formula & space group & functional & result \\
\hline
C24H26CuO4 & P-1 & r²SCAN+rVV10 & mean Bader effective charge Q$_B$ of Cu 1.20 e; mean Bader effective charge Q$_B$ of H 0.04 e; mean Bader effective charge Q$_B$ of C 0.10 e; mean Bader effective charge Q$_B$ of O -1.19 e \\
C$_{36}$H$_{16}$N$_4$O$_2$ & P$\bar{1}$ & r²SCAN+rVV10 & V/N 9.3 Å³ per atom \\